Simulation summary

## W2RuSi3 [P21, #4]
DFT (r2SCAN) results
atomic volume: 14 A^3/atom

## GaTi3N4 [R3m, #160]
DFT (r2SCAN) results
ρ_calc: 5.56 g cm⁻³
signed distance to the hull of all other phases (positive above): 184 meV/atom
cohesive energy Ec: 5.94 eV/atom
DOS at the Fermi level: 0.46 per eV per atom

## (101) NaAlPo2 surface [I-42d, #122]
DFT (r2SCAN) results
surface formation energy: 0.2 J m-2

## InZr2SiN5 [P4/ncc]
DFT (r2SCAN) results
computed Eg^dir: 2.09 eV

## InNb3O6 [Immm, #71]
DFT (r2SCAN) results
net magnetization: 0.0 Bohr magnetons per atom

## Ge2WO5 [P1, #1]
DFT (r2SCAN) results
ΔEf: -1.8 eV/atom

## Cs4Pb2CoMnF12 [C2, #5]
DFT (r2SCAN) results
net magnetization: 0.0 Bohr magnetons per atom

## PmP2O6Br [C2/m, #12]
r2SCAN+rVV10 results
remark: 4f moments left out
net magnetization: 0.0 Bohr magnetons per atom

## (100) pyrite cobalt disulfide surface
DFT (r2SCAN) results
surface formation energy: 0.5 J m-2

## BaSrTc2O6 [P4/mmm, #123]
hybrid DFT (HSE06) results
ΔEf: -2.3 eV/atom

## Mn3Fe4Co [I4/mmm, #139]
DFT (r2SCAN) results
ΔEf: 0.1 eV/atom

## (111) vacancy-ordered double perovskite cesium hexabromostannate surface [Fm-3m, #225]
r2SCAN+rVV10 results
surface formation energy: 0.2 J m-2

## Cu4AlP2 [Cm, #8]
r2SCAN+rVV10 results
ρ_calc: 5.44 g cm⁻³
signed distance to the hull of all other phases (positive above): 218 meV/atom
cohesive energy Ec: 3.95 eV/atom
DOS at the Fermi level: 0.17 per eV per atom

## Mn5FeCo4 [P4/mmm, #123]
DFT (r2SCAN) results
modulus of rigidity (G): 97 GPa
Young's modulus: 244 GPa

## HgCd3Te4 [P-43m]
DD-RSH-CAM with spin-orbit coupling results
computed band-gap energy: 1.1 eV
lab value: Cd0.75Hg0.25Te (alloy, F-43m): optical gap 1.03 eV (film, electrodeposited, annealed at 300 C, optical absorption)

## Sr4Sb2O9 [P21/c, #14]
DFT (r2SCAN) results
ρ_calc: 5.69 g cm⁻³
signed distance to the hull of all other phases (positive above): 11 meV/atom
cohesive energy Ec: 5.05 eV/atom